First-principles data

Q: What does PBEsol on HSE06 geometries give for Co(Si) in 4H-SiC (4H crystal, hexagonal (h) silicon lattice site, Q = -2, electron spin 3/2, roughly C3v defect geometry)?
A: The summed spin population Σρ(C) is 0.69 electrons, the summed spin population Σρ(Co) is 2.02 electrons and the summed spin population Σρ(Si) is 0.30 electrons.